Calculated properties

crystal & space group & method & formation energy from the elements [eV/atom] & expt. \\
\hline
Li$_{3}$TeF & Pm$\bar{3}$m & r²SCAN+rVV10 & -1.9 & - \\
LaNi$_{4}$Ga & Cmmm & r²SCAN & -0.4 & - \\
Ca$_{2}$HfZr$_{2}$C$_{3}$O$_{2}$ & I4/mmm & r²SCAN & -1.8 & - \\
NaAgGa$_{2}$O$_{4}$ & Pc & HSE & -1.6 & - \\
Li2PtGa & F-43m & r²SCAN & -0.7 & - \\
ZrTaSi$_{2}$PS & P2$_{1}$/m & r²SCAN & -0.8 & - \\
SmAg7Mn7InF48 & P1 & r²SCAN+U & -2.3 & - \\
NiPt2Sn6 & I4/mmm & r²SCAN & -0.3 & - \\
wurtzite CdSe & - & r²SCAN+rVV10 & -0.7 & formation enthalpy = -32.6 kcal/mol, or -0.707 eV/atom (300 K) \\
BaNbCN & P4/nmm & r²SCAN & -0.8 & - \\
Sc2Ge3Cl12 & P31m & r²SCAN+rVV10 & -1.6 & - \\
Cs4Ag2TaSbTe8 & C2 & r²SCAN+rVV10 & -0.7 & - \\
Sc$_{2}$Al$_{2}$Te$_{5}$ & P6$_{3}$/mmc & r²SCAN+D4 & -0.9 & - \\
CsNi$_{4}$As$_{2}$ & Cmmm & r²SCAN & -0.3 & - \\
KNiPO$_{4}$ & Pna2$_{1}$ & r²SCAN+U & -2.2 & - \\
Cs3HgInTeS3 & P21/c & r²SCAN & -1.1 & - \\
Ca10VO4(PO4)5F2 & Pm & r²SCAN & -3.2 & - \\
Mn$_{3}$Pd$_{2}$Ge$_{4}$ & Pm & r²SCAN & -0.2 & - \\
PdPtIn2 & P4/mmm & r²SCAN & -0.5 & - \\
KSi & I4$_{1}$/acd & r²SCAN+rVV10 & -0.1 & - \\
Cu18In9Ga8CmO36 & P-3m1 & r²SCAN & -1.4 & - \\
TmAgSi & P-62m & r²SCAN & -0.6 & - \\
Ba31O30(OH)Br & P1 & PBE0 & -2.5 & - \\
BaLaRhTiO6 & P21/m & r²SCAN & -2.9 & - \\
NaSr2BiTe & P4/nmm & r²SCAN+rVV10 & -1.3 & - \\
chalcopyrite AgGaS$_{2}$ & I$\bar{4}$2d & r²SCAN+rVV10 & -0.6 & formation enthalpy = -302.8 kJ/mol (298 K, EMF) \\
Mo$_{3}$Co$_{2}$Cu$_{3}$ & P2/m & r²SCAN & 0.2 & - \\
Ag$_{2}$MgSiSe$_{4}$ & I$\bar{4}$2m & r²SCAN+rVV10 & -0.6 & - \\
Ni$_{12}$In$_{4}$N$_{3}$ & Im$\bar{3}$m & r²SCAN & -0.1 & - \\
Na$_{4}$Rh$_{2}$As$_{4}$F & P4/mnc & r²SCAN+rVV10 & -0.8 & - \\
GeO2 & Pm & r²SCAN & -1.7 & GeO2 (hexagonal, P3121): formation enthalpy = -557.82 kJ/mol (298 K) \\
Li$_{17}$MnN$_{6}$ & Pmmm & r²SCAN & -0.4 & - \\